Calculated properties

When Ag substituting for Zn in ZnWO4 (P2/c) (1 in 4) is calculated with DD-RSH-CAM (remark: doubtful), the computed widest DOS gap near the Fermi level EF is 3.038 eV. We ran DFT (r2SCAN) on a neutral vanadium-on-silicon antisite in Si2V (I4/mmm) (27 atoms per supercell) and found that its avg. 1NN radial relaxation around the defect (+ outward, − inward) is 0.026 Å and its largest atomic shift in the host crystal is 0.044 Å. We ran DFT (PBEsol) on a (110)-oriented Hf2VZn surface (P4/mmm) (film 6.9 angstroms in thickness) (remark: doubtful) and found that its density of states within about 0.2 eV of the Fermi energy is 1.214 states/eV per atom, its electron spin polarization in an energy window around EF is -0.10 % and its max. atomic spin moment ms is 1.417 μB. We ran PBEsol+SOC on a (100)-oriented B2Fe2Ho surface (I4/mmm) (film 3.6 angstroms in thickness) and found that its WF is 3.1 eV. We ran DFT (PBEsol) on the point defect Au_Cu (4-fold site) in As4Ca2Cu3Mg (P-4m2) (substituted fraction x = 1/12) and found that its substitution energy E_sub is -0.3 eV. We ran DFT (PBEsol) on the point defect B_i^{0} in HfPt9Zn2 (P4/mmm) (24 atoms per supercell) and found that its density of states within about 0.4 eV of the Fermi energy is 0.515 states/eV per atom. When a (110)-oriented AlCa2Sr surface (P4mm) (film 10.9 angstroms in thickness) is calculated with rMS-RPBEl, the density of states within about 0.2 eV of the Fermi energy is 0.832 states/eV per atom. We ran vdW-DF2 on the point defect V_Sn^{0} (6-fold site) in ordered SnGe1.5Si0.5N4 (R3m) (28 atoms per supercell, pure elements as reference) (remark: doubtful: it includes the strain energy of another functional's geometry) and found that its formation energy E_f is 3.2 eV.